Calculated properties

According to MS-PBEl, the (100) surface of Cs2MgCl4 (I4/mmm) (10.1 Å film) has a calculated E_g of 4.7 eV.
According to DFT (PBEsol), the (010) face of SnSi3CGe3 (Amm2) (slab thickness = 16.5 Å) has a calculated E_g of 0.0 eV.
According to DFT (r2SCAN), Ti5Ni6Al (Immm) has a calculated E_g of 0.0 eV.
According to hybrid DFT (HSE06), MoRh2 (P21/m) has a calculated E_g of 0.0 eV. Experiment gives MoRh2 (ε, hexagonal, P63/mmc) a band gap of 0 eV (a metal, no gap).
According to DFT (r2SCAN), the (10-10) face of Y2Pt4InAl (P-3m1) (slab thickness = 7.7 Å) has a calculated E_g of 0.0 eV.
According to hybrid DFT (HSE06), the (100) face of GeSiC2 (Ama2) (slab thickness = 13.2 Å) (remark: doubtful: the cells may differ in a second way, such as a distortion that only some of them made, so their differences needn't come from the stated change) has a calculated E_g of 0.0 eV.
At the HISS level, Mg2RhSi (P63/mmc) shows a calculated E_g of 0.0 eV.
At the hybrid DFT (HSE06) level, ZrVSb (I4/mmm) shows a calculated E_g of 0.0 eV.